First-principles data

Crystal & System & Method & Remark & Result \\
\hline
low-cristobalite SiO2(101) (single-silanol coverage: 4.9 nm⁻²) & band of the C-C stretch of CH3 bonded to C (mixed with the rock of CH3 bonded to C; the lower in wavenumber of 2 such; 4 modes per cell) at the reacting site after the step O-H* + Hf(NEt2)4 → O-Hf(NEt2)3* + HNEt2, cell area 1.6 nm² & GGA-PBEsol & the product may have lower forms & average bond length for the stretching mode 1.522 Å \\
Si(100)-(2×1), with one H on each dimer atom & band of the C-C stretch of CH bonded to two C (mixed with the bend of CH bonded to two C; the highest in wavenumber of 4 such; 2 modes per cell) at the reacting site after the step Si-H* + SiPh(OMe)3 → Si-SiPh(OMe)2* + MeOH, 1.2 nm² cell & r²SCAN+rVV10 & the product may have lower forms & average bond length for the stretching mode 1.393 Å; bond-projected interatomic force constant in Cartesian coordinates 31.9 eV/Å²; relative contribution of the named vibration to the band 71 % \\
amorphous Si3N4 with 4.3 NH2/nm² and 4.3 NH/nm² & band of the antisymmetric N-H stretch of NH2 bonded to Si (the lower in wavenumber of 2 such; one mode per cell) at the reacting site before the step N-H* + SiMe3(NMe2) → N-SiMe3* + HNMe2, cell area 1.2 nm² & rev-vdW-DF2 & one small patch, and a learned potential made the glass & average bond length for the stretching mode 1.024 Å \\
hydroxylated α-Al2O3(0001) surface with 15.3 bridging OH groups per nm² & band of the C-H stretch of CH bonded to two C and Ru (the lower in wavenumber of 2 such; 3 modes per cell) at the reacting site after the step Ru(chd)(CO)3 → Ru(chd)(CO)2* + CO (chd = 1,3-cyclohexadiene), cell area 1.4 nm² & r²SCAN+rVV10 & the product may have lower forms & average bond length for the stretching mode 1.089 Å; bond-projected interatomic force constant in Cartesian coordinates 31.4 eV/Å² \\
bare Mo(110) & band of the antisymmetric Mo-N stretch of NH bonded to two Mo and N (mixed with the skeletal bend at NH bonded to two Mo and N; Mo-N stretch of NH2 bonded to Mo and N; one mode per cell) at the reacting site after the step N2H4 → NHNH2* + H* (N2H4 dissociates at a bond to H), 1.1 nm² cell & r²SCAN+rVV10 & the product may have lower forms & average bond length for the stretching mode 2.199 Å; bond-projected interatomic force constant in Cartesian coordinates 6.0 eV/Å²; relative contribution of the named vibration to the band 39 % \\